DFT results

When the (101) surface of BaCaSb in P4/nmm (slab thickness = 12.9 Å) is calculated with vdW-DF2, the specific surface energy is 0.42 J/m^2.